1. AlGaIn4P6 [Cm, no. 8], +3% uniaxial strain along [100]: DFT-r2SCAN hole mass (harmonic mean over directions) 0.212 m_e
2. YMg4Ca [P-6m2, no. 187], +0.8% biaxial strain in the (0001) plane: DFT-r2SCAN density of states within about 0.4 eV of the Fermi level 0.720 states/eV per atom
3. wurtzite magnesium telluride [P63mc, no. 186], +2% biaxial strain in the (0001) plane, other dimensions held: DFT-PBEsol energy relative to the unstrained cell 7.077 meV/atom, mean in-plane stress, positive in tension 1.579 GPa
4. tungsten trisulfide [Pm-3m, no. 221], +1.5% biaxial strain in the (001) plane: DFT-r2SCAN computed band gap 0.00 eV
5. ordered InTe0.5S0.5 [Fmmm, no. 69], -1% biaxial strain in the (001) plane: DFT-r2SCAN energy relative to the unstrained cell 1.174 meV/atom, mean in-plane stress, positive in tension -0.605 GPa
6. Mg2HfSnO6 [I4/m]: MACE-MPA-0 (machine-learned potential) volume 12.3 Å³/atom
7. ordered InTe0.375Se0.375S0.25 [P3m1, no. 156], +2.4% uniaxial strain along [1-100], other dimensions held: PBE+D3(BJ) (remark: doubtful: the gap is so narrow that the bands may be crossed or inverted) computed smallest direct gap 0.148 eV
8. NbBiTe2 [P-3m1, no. 164]: MACE-MPA-0 (machine-learned potential) formation energy -0.24 eV/atom
9. CdSnO2 [P21/m, no. 11], on the lattice of SnZnO2: r²SCAN+D3(BJ) electron effective mass 0.29 m_e
10. PdN6H12O4 [C2/m, no. 12]: rev-vdW-DF2 formation energy -0.36 eV/atom
11. WMoN2 [P3m1]: DFT (LDA) (remark: doubtful: it includes the strain energy of another functional's geometry) formation energy -0.49 eV/atom
12. ordered YSc0.5In0.5N2 [P2/m, no. 10], -1.6% biaxial strain in the (001) plane: DFT-PBEsol electron effective mass 0.25 m_e
13. AlZrB4 [Pmmm, no. 47], +2% biaxial strain in the (001) plane: DFT-PBEsol volume 9.6 Å³/atom
14. FeGeSi [Cmmm]: DFT-PBEsol volume 13.0 Å³/atom
15. Cr3Ge [Pm-3n]: PET-OMat-S (machine-learned potential) volume 12.0 Å³/atom
16. NiCo2Si6 [I4/mmm, no. 139], +2% uniaxial strain along [110]: DFT-PBE density of states within about 0.2 eV of the Fermi level 0.254 states/eV per atom, energy relative to the unstrained cell 2.102 meV/atom, uniaxial stress, positive in tension 2.337 GPa
17. MgZn3O4 [P3m1], at 12 GPa: DFT-PBEsol electron effective mass 0.23 m_e
18. Ni3PtSi4 [R3, no. 146], -3% biaxial strain in the (0001) plane: DFT-PBEsol volume 11.8 Å³/atom
19. manganese diselenide [Pa-3, no. 205], +2% biaxial strain in the (001) plane: DFT-PBEsol (remark: not the ground state) density of states within about 0.4 eV of the Fermi level 0.766 states/eV per atom, spin polarisation near the Fermi level -80.77 %, largest spin moment on one atom 1.151 μB, energy relative to the unstrained cell 12.31 meV/atom, mean in-plane stress, positive in tension 5.842 GPa [measured: unstrained MnSe2 (cubic, Pa-3): ordered moment 5 μB (for Mn, 4.2 K)]
20. Co4Ni3 [I4/mmm, no. 139]: DFT-PBEsol density of states within about 0.2 eV of the Fermi level 1.119 states/eV per atom, spin polarisation near the Fermi level -72.65 %, largest spin moment on one atom 1.623 μB
21. HgAs2O6 [P-31m, no. 162]: DFT-PBEsol elastic constant C33 153.9 GPa, elastic constant C44 17.39 GPa, Poisson's ratio (Hill average) 0.362, longitudinal speed of sound in a polycrystal 5.241 km/s, transverse speed of sound in a polycrystal 2.436 km/s, elastic Debye temperature 360.7 K
22. SrLi4 [P63/mmc, no. 194], +1.2% uniaxial strain along [0001]: PET-OMat-S (machine-learned potential) energy relative to the unstrained cell 0.204 meV/atom, uniaxial stress, positive in tension 0.203 GPa
23. Si2CN4 [Aea2], +3.6% biaxial strain in the (001) plane: DFT-PBE longest distance from C to its first shell of neighbours 1.227 Å, strain normal to the (001) plane -1.988 %
24. ordered VSnS3.5Se0.5 [P3m1, no. 156], +2% uniaxial strain along [11-20], other dimensions held: PBE+D3(BJ) mean distance to the nearest neighbour 2.469 Å, shortest distance from Sn to its first shell of neighbours 2.536 Å, longest distance from Sn to its first shell of neighbours 2.555 Å
25. OsCa2H6 [Fm-3m, no. 225], +2% biaxial strain in the (110) plane, other dimensions held: MACE-MPA-0 (machine-learned potential) (remark: without LO-TO splitting) highest zone-center phonon 1897 cm-1
26. Al3TaTi2 [Pmmm, no. 47]: EAM (force field) (remark: doubtful: it relaxed to a cell whose proportions differ from the given one's by over 8%) volume 17.6 Å³/atom
27. TiZnH6 [Imma, no. 74]: DFT-PBE formation energy 0.19 eV/atom
28. NbPb2ScO6 [Pmm2, no. 25]: TPSS lowest optical phonon at the zone centre (negative if imaginary) -107.9 cm⁻¹
29. PtTi3S8 [R-3m, no. 166]: DFT-PBE bulk modulus 43 GPa
30. Al3PAsSb [P3m1, no. 156], -2% uniaxial strain along [11-20]: DFT-PBE mean transverse strain 0.470 %
31. W2NbC3 [P63/mmc, no. 194]: DFT-PBEsol (remark: doubtful: the cells may differ in a second way, such as a distortion that only some of them made, so their differences needn't come from the stated change) energy relative to the P3m1 order with 17% unlike pairs -453.1 meV/atom
32. AlBNP [P3m1, no. 156]: PBE+D3(BJ) formation energy 0.03 eV/atom